DFT results

compound; symmetry; case; theory; remark; result
tetragonal W-Mo compound W2Mo5; I4/mmm; (001) facet, 11.0 Å slab; EAM (force field); -; surface energy per unit area 2.44 J m-2
trigonal VSi2 (vanadium silicide); P3212; Pb_V, site fraction 1/9; HSE06 hybrid DFT; -; energy of substitution 7.63 eV
trigonal Mo2W2STe7; P3m1; neutral V_Te (site 5 of 7), supercell of 36 atoms; r2SCAN meta-GGA; -; "total magnetization of the cell 2.019 μB; maximum local spin moment 0.648 μB"
MnNi2Zn; I4/mmm; (100) surface, 7.5 Å film; HSE12s; -; magnetic moment per atom 1.48 μB/atom
monoclinic TiHfGe2O8; Cm; neutral Ge_i, supercell of 36 atoms; OFR2; doubtful: a missing or small moment may come from starting with too little spin, or none; "total magnetization of the cell 0.003 μB; maximum local spin moment 0.001 μB"
TiW2; I4/mmm; (001) surface, 9.5 Å film; HSE06 hybrid DFT; -; workfunction 3.97 eV
wolframite-type NbScO4; -; Bi_Nb, site fraction 1/4; r2SCAN meta-GGA; -; energy of substitution 7.44 eV
Ta5Pd; P4/mmm; (110) surface, 9.3 Å film; HSE06 hybrid DFT; -; electronic density of states near the Fermi level (within about 0.2 eV) 0.691 states/eV per atom
orthorhombic MgCaSrPSb; Cmc21; neutral V_Sr, supercell size: 30 atoms, reference: pure elements; DFT (PBEsol); -; formation energy 4.33 eV
tetragonal Fe-Pt compound FePt5; P4/mmm; (110) facet, 5.8 Å slab; DFT (PBEsol); -; "electronic density of states near the Fermi level (within about 0.2 eV) 1.357 states/eV per atom; spin polarization ratio near the Fermi energy -5.89 %; maximum local spin moment 3.221 μB"
rhombohedral KBS2; R-3c; (10-11) facet, 10.7 Å slab; r2SCAN meta-GGA; -; calculated bandgap energy 2.80 eV
tetragonal Zr-Pd compound Zr3Pd5; P4/mmm; -; BEEF-vdW; -; electronic density of states near the Fermi level (within about 0.2 eV) 0.596 states/eV per atom